{"formula": "wadeite-type K2TiSi3O9", "xc": "r2SCAN+rVV10", "remark": "or more", "heaviest principal electron mass [mₑ]": 50}
{"formula": "F2 Na1 Nb1 O2", "sg": "#14", "xc": "r2SCAN+rVV10", "remark": "or more", "heaviest principal electron mass [mₑ]": 50, "effective hole mass m_h* along the direction of largest mass [mₑ]": 50}
{"formula": "Ruddlesden–Popper Ba3Zr2O7", "xc": "a calculation of effective masses (r2SCAN on HSE06's structure, without spin-orbit coupling)", "remark": "or more", "heaviest principal electron mass [mₑ]": 50}